DFT results

We ran HSE06 hybrid DFT on As on Al's site in α-Al2O3 [R-3c] (charge +1, spin 1/2, about C3 symmetry, nucleus: Al with 6 O at 1.82 to 1.99 Å, 2.86 Å from the atom with the most spin, mean of 3 alike) (remark: this charge is never the stable one) and found that its quadrupole coupling eQVzz/h of ²⁷Al is -2.53 MHz, its field-gradient asymmetry η is 0.57, its net spin on the atom (in its Voronoi cell) is -0.001 electrons, its net s spin on the atom (in its PAW sphere) is -0.001 electrons and its net p spin on the atom (in its PAW sphere) is -0.001 electrons.
When interstitial Al in wurtzite AlN [P63mc] (charge 0, spin 1/2, about Cs symmetry, nucleus: Al with 4 N at 1.87 to 1.91 Å, 2.83 Å from the atom with the most spin) is calculated with r²SCAN on HSE06 geometries, the quadrupole coupling eQVzz/h of ²⁷Al is -2.27 MHz and the net spin on the atom (in its Voronoi cell) is 0.008 electrons.